DFT results

| Formula | Symmetry | Theory | Energy of formation [eV/atom] |
|---|---|---|---|
| chalcopyrite LiInSe2 | I-42d | r2SCAN meta-GGA | -1.06 |